Calculated properties

Gd2W3O12 (Pbcn) by HSE06, on the structure from r2SCAN, of the electrons alone, at long wavelengths -> birefringence Δn 0.019, index of refraction (n) 1.609
Ba3ZnO4 (Pnma) by HSE06, of the electrons alone, at long wavelengths -> birefringence Δn 0.007, index of refraction (n) 1.992